Simulation summary

Compound  Symmetry  Case  Method  Mean transverse strain [%]
Zr2FeIr2CoAl2  P-4m2  +0.5% uniaxial strain along [001]  DFT-PBEsol  -0.180